Calculated properties

| Formula | Space group | Method | Result |
|---|---|---|---|
| orthorhombic ZnCu3Ca3 | Cmcm | r²SCAN | heat of formation -0.16 eV atom⁻¹ |
| monoclinic Nb2Ti2Cu3O12 | C2/m | r²SCAN+U | O 2p PDOS per atom integrated over occupied states 5.0; centroid of the occupied O 2p PDOS (E_VBM = 0) -2.81 eV |
| orthorhombic Ga3InBa2 | Fmmm | r²SCAN | mean Bader atomic volume of barium 30.6 Å^3; mean Bader atomic volume of indium 34.8 Å^3; mean Bader atomic volume of gallium 29.6 Å^3 |
| rhombohedral AgMg6La | R-3m | r²SCAN | modulus of rigidity (G) 20.0 GPa; elastic modulus (E) 51.6 GPa; Poisson's coefficient ν 0.29; ρ_calc 3.37 g/cm³; bulk modulus under hydrostatic loading 40.4 GPa; elastic anisotropy (universal index) 1.2 |
| trigonal BiCaNaBr6 | P-31c | r²SCAN+rVV10 | avg. Bader charge (Na) 0.88 e; avg. Bader charge (Ca) 1.56 e; avg. Bader charge (Bi) 1.54 e; avg. Bader charge (Br) -0.66 e |
| BaMg9Ga3 | C2/m | r²SCAN | heat of formation -0.15 eV atom⁻¹ |
| monoclinic Y4Ge5Si2 | P2/m | r²SCAN | resistivity × MFP, worst axis 37.7 ×10⁻¹⁶ Ω m² |
| SrAu2(SO4)4 | C2/c | r²SCAN | mean Bader atomic volume of strontium 16.8 Å^3; mean Bader atomic volume of gold 20.1 Å^3; mean Bader atomic volume of sulfur 3.6 Å^3; mean Bader atomic volume of oxygen 16.1 Å^3 |
| orthorhombic Mo5Sc | Cmmm | r²SCAN | scandium electric field gradient (V_zz) 1.11 ×10²¹ V/m²; asymmetry parameter η of the Sc EFG tensor 0.45; unsigned quadrupole coupling constant (QCC) of Sc 5.91 MHz; highest Sc NQR frequency 1.24 MHz |
| AuGaTe2 | P1 | r²SCAN+rVV10 | intralayer electron effective mass 0.40 m₀; conduction-band density-of-states effective mass 0.43 m₀; CB effective density of states at 300 K 7e+18 per cm³; ΔE to next CB 1.03 eV; effective mass of a hole (m*_h) 0.50 m₀; in-plane hole mass 0.51 m₀ |
| Heusler InCu2Pr | - | r²SCAN | bulk modulus K 85 GPa |
| tetragonal AlNi4 | I4/m | r²SCAN | Ni 3d PDOS per atom integrated over occupied states 8.9; E_F-referenced center of mass of the occupied Ni 3d partial DOS -2.11 eV; Al 3p PDOS per atom integrated over occupied states 2.6; E_F-referenced center of mass of the occupied Al 3p partial DOS -4.23 eV |
| monoclinic C14H14N8NiO2 | P2_1/c | r²SCAN+rVV10 | ΔE_hull 283 meV/atom; cohesive energy (E_coh) 4.90 eV atom⁻¹; ρ_calc 1.74 g/cm³ |
| Sr2Ti3O8 | C2/m | r²SCAN shifted to the HSE06 gap | refractive index n (λ → ∞) 2.04; clamped-ion dielectric permittivity ε(∞) 4.16; n at 589 nm 2.09; birefringence in the long-wavelength limit 0.121; optical birefringence at 589 nm 0.137; Abbe number 27 |
| Y8S11 | Cmcm | r²SCAN | unscreened plasma frequency 2.14 eV; rms Fermi velocity ⟨v_F²⟩^(1/2) 5.52 ×10⁵ m/s; interconnect figure of merit ρλ 65.0 ×10⁻¹⁶ Ω m²; plasma frequency along the direction where it is lowest 0.73 eV; largest principal plasma frequency 3.38 eV; resistivity × MFP along the best axis 26.4 ×10⁻¹⁶ Ω m² |
| CaIrAs | I41md | r²SCAN | unscreened Drude plasma energy 2.97 eV; lowest bare plasma energy over all polarisations 2.74 eV; lowest bulk plasmon energy 14.97 eV; Q_LSP (−ε′/ε″) at 633 nm 0.01; solar absorptance of an opaque sample 47 %; VLT (10 nm film) 31 % |
| tetragonal Pd4ZrCa3 | P4/mmm | r²SCAN | heat of formation -0.67 eV atom⁻¹ |
| orthorhombic In2Zn9Y3 | Immm | r²SCAN | lightness (L*) 80; CIE 1976 a* coordinate 0.00; yellowness (b*) 3; C* value in CIELAB color space 3 |
| tetragonal AcPSe | I4mm | r²SCAN+rVV10 | electron effective mass m* 0.62 m₀ |
| monoclinic In2SrCl4 | C2/m | r²SCAN+rVV10 | average volume per atom 32.1 Å3/atom |
| InGeSbO6 | P42nm | r²SCAN | O 2p PDOS per atom integrated over occupied states 5.0; centroid of the occupied O 2p PDOS (E_VBM = 0) -2.80 eV |
| monoclinic Al3Ga8 | C2/m | r²SCAN | Ga 4s contribution to N(E_F) in states per eV per Ga atom 0.12; Ga 4p contribution to N(E_F) in states per eV per Ga atom 0.24; Al 3p contribution to N(E_F) in states per eV per Al atom 0.23 |
| tetragonal strontium peroxide (SrO2) | I4/mmm | r²SCAN | ab-plane effective electron mass 0.46 m₀; conduction-band effective mass along c 1.7 m₀ |
| orthorhombic Pd3Ta2S8 | Pbam | r²SCAN | electron effective mass m* 0.78 m₀ |
| hexagonal Ta4MnSe8 | P6_3/mmc | r²SCAN | net magnetic moment μ 0.00 Bohr magnetons per atom |
| TlAgPbF6 | P42nm | r²SCAN shifted to the HSE06 gap | refractive index n (λ → ∞) 1.73; clamped-ion dielectric permittivity ε(∞) 2.98; n at 589 nm 1.79; birefringence in the long-wavelength limit 0.024; optical birefringence at 589 nm 0.016; Abbe number 14 |
| rhombohedral InCu2Ba | R-3m | r²SCAN | modulus of rigidity (G) 20.1 GPa; elastic modulus (E) 53.1 GPa; Poisson's coefficient ν 0.32; ρ_calc 6.26 g/cm³; bulk modulus under hydrostatic loading 46.9 GPa; elastic anisotropy (universal index) 1.9 |
| triclinic TcCr2AsO6 | P1 | r²SCAN+U | net magnetic moment μ 0.40 Bohr magnetons per atom |
| tetragonal zinc thioaluminate (ZnAl2S4) | P-42m | r²SCAN | unsigned quadrupole coupling constant (QCC) of Al 1.23 MHz; highest Al NQR frequency 0.365 MHz; sulfur electric field gradient (V_zz) -8.12 ×10²¹ V/m²; asymmetry parameter η of the S EFG tensor 0.21; unsigned quadrupole coupling constant (QCC) of S 13.6 MHz; highest S NQR frequency 6.87 MHz |
| SrSmAlO4 | I4mm | r²SCAN | mean Bader atomic volume of strontium 14.9 Å^3; mean Bader atomic volume of samarium 15.2 Å^3; mean Bader atomic volume of aluminum 3.1 Å^3; mean Bader atomic volume of oxygen 12.9 Å^3 |
| γ-aluminum hydride | - | r²SCAN shifted to the HSE06 gap | direct absorption onset at α = 1 μm⁻¹ 4.78 eV; computed absorption onset relative to the band gap 0.38 eV; direct absorption onset at α = 10 μm⁻¹ 5.37 eV; optical absorption coefficient for vertical transitions at a wavelength of 589 nm 0.00 per μm; limiting efficiency of a 0.5-micrometre-thick solar cell based on the direct absorption spectrum 0.0 % |
| rhombohedral Pd4Ca3 | R-3 | r²SCAN | modulus of rigidity (G) 10.3 GPa; elastic modulus (E) 29.3 GPa; Poisson's coefficient ν 0.42; ρ_calc 6.28 g/cm³; bulk modulus under hydrostatic loading 56.5 GPa; elastic anisotropy (universal index) 2.6 |